compound	space group	case	functional	remark	result
In-Ga-O in the amorphous phase (In:Ga at. ratio 2:1)	-	O atom (neighbours Ga at 1.82 Å (which has 5 O), In at 2.09 Å (5 O), In at 2.31 Å (6 O); 2.55 Å from the defect) at interstitial H (charge -1; as H on metal; nearest metals Ga at 1.7 Å, In at 1.9 Å, Ga at 3.0 Å, In at 3.2 Å and In at 3.4 Å)	DFT-r2SCAN	such values missed their lab check; a learned potential made the glass; the structure isn't a minimum in HSE06; usually not the lowest form at this charge	¹⁷O quadrupolar coupling constant C_Q 5.24 MHz; electric field gradient asymmetry parameter 0.33
β-Si3N4(0001) functionalized with 6.0 NH2 and 6.0 NH per square nanometer	-	reaction N-SiH(NH2)2* + NH3 → N-Si(NH2)3* + H2 (co-reactant's ligand exchange; following N-H* + SiH2Cl2 → N-SiH2Cl* + HCl and then N-SiH2Cl* + NH3 → N-SiH2(NH2)* + HCl and then N-SiH2(NH2)* + NH3 → N-SiH(NH2)2* + H2; the grafted Si is bonded to one NH of the surface), 1.50 nm² surface cell	HSE06-D3(BJ)//r2SCAN+rVV10	-	calculated thin-slab Eg including surface states prior to reaction 4.31 eV; E_HOMO − E_vac of the slab before the reaction step -5.19 eV; E_LUMO of the slab vs. vacuum (before the step) -0.89 eV; calculated electronic gap of the thin slab model with its surface states in the TS structure 3.73 eV; calculated thin-slab band gap with surface states for the product surface after any gaseous product has desorbed 4.12 eV; vacuum-referenced highest occupied level of the reacted slab once any volatile product has desorbed -5.03 eV
Cl loss from SiClF2* to give SiF2* and Cl* on the Si-terminated (210) facet of HfSi (axis convention b < c < a)	-	-	harmonic transition-state theory on r2SCAN+rVV10//rev-vdW-DF2	the same calculation in rev-vdW-DF2 missed its lab check on barriers	log10 of the rate constant of the forward reaction in s⁻¹ at 200 °C 11.6; log10 of the rate constant of the forward reaction in s⁻¹ at 300 °C 11.8; log10 of the rate constant of the forward reaction in s⁻¹ at 400 °C 12.0; log10 of the reverse rate constant in s⁻¹ at 300 °C, per site at unit coverages 11.0
a-HfO2 surface at a coverage of 6.7 OH/nm²	-	band of the bend of OH bonded to two Hf (the 4th highest in wavenumber of 5 such; one mode per cell) at the reacting site after the step O-H* + O-HfCl3* → (O)2HfCl2* + HCl (earlier: HfCl4 binds at O-H and loses Cl as HCl), 1.2 nm² supercell	r2SCAN+rVV10	such values missed their lab check in r2SCAN+rVV10; one small patch, and a learned potential made the glass; the product may have lower forms	harm. freq. 755 cm^-1
NiAl-on-NiAl(100) thermal ALD (Al termination, Ni(iPr-dad)2 precursor, then Al(C2H5)3 reactant)	-	doses: 10 Pa for 2 s then 100 Pa for 10 s, with 5 s purges, iPr-dad: 1,4-diisopropyl-1,4-diazabutadiene	a mean-field microkinetic model on RPBE//rev-vdW-DF2 (worse than guessing on published processes)	this model missed its lab check; the model has no sink for the precursor's carbon, so any that stays limits growth; no growth of NiAl, with solid Al4C3 favoured; that may be false, as this functional puts deposition too far uphill; the co-reactant alone keeps depositing its own metal	net number of Al atoms deposited per unit area per cycle at 200 °C 0.50 atoms/nm²; net number of Ni atoms deposited per unit area per cycle at 200 °C 0.00 atoms/nm²
the third transition state in the aqueous cleavage of the Si-Si bond of SiH(OSiH3)(SiH3)-SiH3 (a cluster model of silicon's native oxide) by water (helped by H3PO4)	-	3 further explicit waters, etchant at 1 mol/L, associative path; at this point: 2 H transfers	ωB97M-V/SMD//B3LYP-D4	-	IAO partial charge of the central Si 1.19 e; IAO charge on the leaving Si -0.10 e
hydroxylated rutile SnO2(110), with 4.7 terminal OH and 4.7 bridging OH per nm²	-	ordered monolayer of the silanetriol C4H12O3Si (O-H* + R-Si(OH)3 → O-Si(OH)2R* + H2O, R = butyl)	optB88-vdW on rev-vdW-DF2 geometries	not checked against measurements; sensitive to the slab's thickness; the silanes aren't cross-linked; a small difference, which magnifies errors; at one density or more, includes a rearrangement of the surface	grafting energy per additional molecule between grafting densities of 3.11 and 4.66 nm⁻² (negative = favourable) -0.4 eV
aluminum	Fm-3m, #225	Ni diffusion via vacancies, substitutional on the Al site, paired with V_Al	DFT-r2SCAN	not checked against measurements	migration barrier in all three dimensions 1.00 eV; peak energy of the highest impurity–vacancy exchange step, measured from the most strongly bound impurity–vacancy pair 1.00 eV; solute–vacancy binding enthalpy at 0 K (positive when the pair is bound) -0.02 eV
luzonite Ga3AlAs4	P-43m	Bi on Ga's site, an ordered alloy	DFT-HSE06	spin-orbit coupling matters here, and is left out	trap level Et − Ev (1+/2+) 0.38 eV; trap depth Ec − Et (1+/2+) 1.29 eV; trap level Et − Ev (0/1+) 0.85 eV; trap depth Ec − Et (0/1+) 0.82 eV
cleavage of the Ta–O bond by aqueous OH⁻ in the TaO(OH)2-OTaO(OH)2 cluster model of Ta2O5	-	with 3 extra water molecules treated explicitly, 1 mol L⁻¹ etchant, via hydrolysis	ωB97M-V/SMD//B3LYP-D4	this method missed its lab check; includes the metal's uptake of water; the metal may hold too few waters; forms with a further bridge, which can be much lower, were left out	Gibbs free energy of the reactant complex relative to the separated reactants at 25 °C -142.5 kJ/mol; ΔG‡ (Ta–O cleavage, 25 °C, vs. separated reactants) -90.0 kJ/mol; ΔG of the product complex vs. separated reactants (25 °C) -95.7 kJ/mol
HfZrO4	Pc	W on Hf's site next to interstitial H, net spin 1 μB at charge -2 and 0 μB at charge -3, in a metastable form at charge -2	DD-r2SCAN + one-dimensional multiphonon theory with HSE06 coupling	such values missed their lab check badly, and real capture can be far faster	direct multiphonon-emission cross section for conduction-band electron capture at 300 K, q = -2 6.6e-18 cm²
p(2×2) asymmetric-dimer model of clean Si(100)	-	one impact of a neutral 25 eV Br atom, normal incidence, aimed 0.1 Å from the topmost Si atom, impact parameters 0.10 Å to top-layer Si and 1.82 Å to Si lying 1.4 Å below the top, slab temperature 0 K, depth measured from the topmost host atom (negative above it)	r2SCAN molecular dynamics	one trajectory, not a mean	rise in potential energy 1.1 fs into the simulation -0.60 eV; rise in potential energy 9.1 fs into the simulation -1.08 eV; rise in potential energy 17 fs into the simulation -2.15 eV; rise in potential energy 24.7 fs into the simulation -2.73 eV; rise in potential energy 33 fs into the simulation 4.34 eV; rise in potential energy 48 fs into the simulation 0.08 eV